When the reaction HCOOH* + Cl* → HCOO* + HCl* on Ir(111) is calculated with harmonic transition-state theory on optB88-vdW//rev-vdW-DF2 (remark: the same calculation in rev-vdW-DF2 missed its lab check on barriers), the log10 of the forward rate constant in s⁻¹ (200 °C, per site at unit coverages) is 9.5, the log10 of the forward rate constant in s⁻¹ (300 °C, per site at unit coverages) is 10.4 and the log10 of the forward rate constant in s⁻¹ (400 °C, per site at unit coverages) is 10.9.
We ran r2SCAN meta-GGA on Al substituting for Sc at the Σ11 (113)[1-10] symmetric tilt grain boundary in L12 Al3Sc (0.9 solute atoms/nm²) (remark: not checked against measurements) and found that its segregation energy from the same sort of site in bulk Al3Sc (negative if bound) (most stable site) is -1.01 eV.
When the etch step *Ti + *OH + HBr(g) → *Ti-Br + H2O(g) (HBr turning OH into H2O; once the site has reacted with 1 HBr) on bare anatase TiO2(101) (1.16 nm² cell) is calculated with transition-state theory on RPBE//r²SCAN+rVV10 (remark: not checked against measurements; the barrier may be largely the molecule's release from another site; the products lie above the transition state), the log10 of the rate of crossing the barrier in s⁻¹ (from the gas at 1 Torr, per free site, 250 °C) is -1.3, the log10 of the rate of crossing the barrier in s⁻¹ (from the gas at 1 Torr, per free site, 600 °C) is 0.4 and the log10 of the rate constant of crossing the barrier in s⁻¹ (from the adsorbed state, 25 °C) is 4.6.
When an O vacancy near the interface of amorphous Al2O3 on amorphous InGaZnO4 (0.2 Å into the amorphous InGaZnO4 from interface 1) is calculated with HSE06 hybrid DFT (remark: one site in one model; one charge is only metastable; the glass itself may hold the carrier; a lower structure may be missing; this method missed its lab check), the transition level above valence band of amorphous InGaZnO4 (+2/+1) is 3.30 eV and the transition level above valence band of amorphous InGaZnO4 (+2/0) is 2.71 eV.
We ran RPBE + dilute-defect thermodynamics with r²SCAN vibrations on Mo on Al's site in Mo3Al (space group Pm-3n) (remark: not checked against measurements) and found that its log10 of the equilibrium concentration per lattice site at 400 °C (stoichiometric crystal) is -8.4, its log10 of the equilibrium concentration per lattice site at 400 °C (0.2 at.% excess Al) is -14.2 and its log10 of the equilibrium concentration per lattice site at 400 °C (0.2 at.% excess Mo) is -2.7.
We ran scalar-relativistic r²SCAN on a two-atom system of uncharged Cu and Tc in free space (lowest electronic state found, interaction energy divided by the bare nuclear Coulomb repulsion) (remark: not checked against measurements; r2SCAN's free Tc atom has a configuration that isn't the lowest in CCSD(T)) and found that its screening function (1.5 Å apart) is 0.000901, its screening function (1.6 Å apart) is 0.000536, its screening function (1.8 Å apart) is 9.17e-05, its screening function (2 Å apart) is -0.000123 and its screening function (2.2 Å apart) is -0.000232.
We ran rev-vdW-DF2//r²SCAN+rVV10 on the reaction Ru(chd)(CO)3 → Ru(chd)(CO)2* + CO (Ru(chd)(CO)3 = tricarbonyl(1,3-cyclohexadiene)ruthenium) on non-crystalline HfO$_{2}$ with 6.7 surface OH groups per square nanometer (cell footprint 1.19 nm²) (remark: r2SCAN+rVV10 missed its lab check on barriers; one patch of a glass that a learned potential made) and found that its activation barrier (from the adsorbed state) is 1.44 eV and its transition-state energy (relative to the separated reactants) is 0.60 eV.
When the dissociation of adsorbed Rh(CH$_{3}$NC(CH$_{3}$)NCH$_{2}$) into adsorbed Rh and adsorbed CH$_{3}$NC(CH$_{3}$)NCH$_{2}$ on Al/Rh-terminated RhAl(110) is calculated with r²SCAN+rVV10//rev-vdW-DF2 (remark: the same calculation in rev-vdW-DF2 missed its lab check; an earlier saddle may be higher), the activation barrier from the adsorbed reactant is 0.41 eV.
When one impact of a neutral 35 eV Ar atom on free sheet of graphene (normal incidence, impact parameters 1.10 and 1.11 Å to two top-layer C atoms, slab at 0 K, depth measured from the topmost host atom, positive inward) is calculated with r²SCAN molecular dynamics (remark: one trajectory, not a mean), the kinetic energy of the projectile (at 62.1 fs) is 1.29 eV, the kinetic energy of the projectile (at 86.9 fs) is 1.47 eV and the kinetic energy of the projectile (at 110.3 fs) is 1.55 eV.
We ran PBEsol on rescaled r²SCAN geometries (VASP) on As_Sb at the (111) intrinsic stacking fault in AlSb (space group #216) (defect charge 0, its bulk site taken as zero) (remark: not checked against measurements) and found that its site energy (0.5 Å from the fault's middle towards the anion face, in hexagonal stacking) is 0.015 eV, its site energy (3.1 Å from the fault's middle towards the cation face, in hexagonal stacking) is 0.010 eV and its site energy (4.0 Å from the fault's middle towards the anion face, in cubic stacking) is 0.006 eV.
When the bond scission of adsorbed MoOCl$_{4}$ that gives MoCl$_{4}$* and O* on molybdenum (110) is calculated with rev-vdW-DF2 (remark: this method missed its lab check; the saddle has no imaginary mode on a rigid slab; it probably has a faster way to split; further bonds break past the saddle), the activation barrier from the adsorbed reactant is 0.16 eV and the energy of the transition state relative to the gas-phase reactant is -5.92 eV.
We ran r2SCAN meta-GGA on an unsupported (110) film with a thickness of 0.68 nm, made of MoSi$_{2}$ (space group #139) (thickness: 3 atomic layers, top-side adsorbate: ordered O at 5.6 atoms/nm², temperature: 300 K, transport direction: [1-1-1], partitioning: atomic-sphere projection) and found that its share of the ballistic conductance (on the adsorbed O) is 4.4 %, its share of the ballistic conductance (layer 1 from the top, Mo/Si) is 29.9 %, its share of the ballistic conductance (layer 2 from the top, Mo/Si) is 11.1 % and its share of the ballistic conductance (layer 3 from the top, Mo/Si) is 54.6 %.